Simulation summary

At the GGA-PBE level, a (11-20)-oriented surface of 1H-CaAlSi (16.8 Å film) shows a density of states within about 0.2 eV of the Fermi energy of 0.382 states/eV per atom.

At the MACE-MPA-0 (machine-learned potential) level, vanadium diselenide (VSe2) (P-3m1, trigonal) (remark: doubtful: it includes the strain energy of another functional's geometry) shows a formation energy from the elements of -0.7 eV/atom.